{"formula": "Mg₂BiSbO₆", "sg": "R-3", "xc": "GGA-PBEsol", "Debye temperature from elastic constants [K]": 502.5}
{"formula": "MgCd₃Te₃S", "sg": "Cm", "xc": "r²SCAN", "computed lowest direct band-gap energy E_dir [eV]": 1.535}